When Sc2InYN4 in No. 10 is calculated with PET-OMat-S (machine-learned potential), the bulk modulus K is 173 GPa. When CsBaP in P4/nmm is calculated with GGA-PBEsol, the bulk modulus K is 16 GPa. When CdSn2As2 in No. 166 is calculated with DFT-LDA, the bulk modulus K is 61 GPa. We ran MACE-MPA-0 (machine-learned potential) on Ag2GeTe2S in No. 36 and found that its bulk modulus K is 37 GPa. We ran GGA-PBEsol on LiLa2CuO2S2 in P-4m2 and found that its bulk modulus K is 82 GPa. When MgScNO in No. 123 is calculated with GGA-PBEsol, the bulk modulus K is 186 GPa. We ran r2SCAN meta-GGA on InVO4 in Cmcm and found that its bulk modulus K is 88 GPa. Experiment gives it a bulk modulus of 69 GPa (CrVO4-type). When NbRuP in No. 216 is calculated with GGA-PBEsol, the bulk modulus K is 217 GPa. When Cd2Zn3Te5 in R3m is calculated with GGA-PBEsol, the bulk modulus K is 46 GPa. We ran HSE06 hybrid DFT on La2PtCu in No. 38 and found that its bulk modulus K is 63 GPa. We ran optPBE-vdW on Ba2SrNAs in No. 123 and found that its bulk modulus K is 42 GPa. We ran GGA-PBEsol on Ti3Mo2Pt in No. 123 and found that its bulk modulus K is 197 GPa. We ran HSE06 hybrid DFT on LaRh2B2N in I4/mmm and found that its bulk modulus K is 215 GPa. We ran EAM (force field) on Pd4AuCu in No. 123 and found that its bulk modulus K is 173 GPa. We ran HSE06 hybrid DFT on SrLaAg2Ge2 in No. 164 and found that its bulk modulus K is 55 GPa. We ran GGA-PBEsol on Be4Si3CN8 in No. 5 and found that its bulk modulus K is 238 GPa.